DFT results

1. elemental silicon (Fd$\bar{3}$m, cubic), (100) surface, 19.0 Å thick slab, cleaved between atomic planes separated by 1.36 Å, reconstructed in a 7.69 Å × 7.69 Å surface cell: r2SCAN meta-GGA (remark: may be a surface state) ionization potential (IP) of the highest occupied state 5.23 eV